Calculated properties

compound	symmetry	theory	result
LaPd$_{2}$	P6/mmm	r2SCAN	maximum ρλ over the transport axes 29.1 ×10⁻¹⁶ Ω m²
SrRh6Sn6	Immm	r2SCAN	maximum ρλ over the transport axes 84.5 ×10⁻¹⁶ Ω m²
TlBi$_{2}$	P6/mmm	r2SCAN+rVV10	maximum ρλ over the transport axes 11.9 ×10⁻¹⁶ Ω m²
Ru2AlGe	Pmma	r2SCAN	maximum ρλ over the transport axes 12.9 ×10⁻¹⁶ Ω m²
Hf$_{6}$FeSn$_{2}$	P$\bar{6}$2m	r2SCAN	maximum ρλ over the transport axes 39.8 ×10⁻¹⁶ Ω m²; current spin polarisation P 16 %
Ce$_{2}$Co$_{15}$Al$_{2}$	R$\bar{3}$m	r2SCAN	maximum ρλ over the transport axes 20.0 ×10⁻¹⁶ Ω m²; current spin polarisation P 68 %
WMoRh6	P-6m2	r2SCAN	maximum ρλ over the transport axes 10.6 ×10⁻¹⁶ Ω m²
Y5As3	P63/mcm	r2SCAN	maximum ρλ over the transport axes 31.5 ×10⁻¹⁶ Ω m²
Ca$_{2}$LaZn	P4mm	r2SCAN	maximum ρλ over the transport axes 310 ×10⁻¹⁶ Ω m²
PtCu$_{4}$Au$_{2}$	I4/mmm	r2SCAN	maximum ρλ over the transport axes 13.0 ×10⁻¹⁶ Ω m²
Sc$_{2}$Ru$_{5}$InSi$_{2}$	P4/mbm	r2SCAN	maximum ρλ over the transport axes 30.9 ×10⁻¹⁶ Ω m²
NdPt$_{2}$B	P6$_{2}$22	r2SCAN	maximum ρλ over the transport axes 52.0 ×10⁻¹⁶ Ω m²
Y$_{2}$Ir$_{3}$PtSi$_{4}$	P$\bar{4}$m2	r2SCAN	maximum ρλ over the transport axes 49.7 ×10⁻¹⁶ Ω m²
La$_{2}$Pt$_{4}$Al$_{3}$	Cmce	r2SCAN	maximum ρλ over the transport axes 32.7 ×10⁻¹⁶ Ω m²
La$_{6}$BiSe$_{3}$S$_{2}$	C2/m	r2SCAN+rVV10	maximum ρλ over the transport axes 27.2 ×10⁻¹⁶ Ω m²
Li8Zn2Ge3	R-3c	r2SCAN	maximum ρλ over the transport axes 152 ×10⁻¹⁶ Ω m²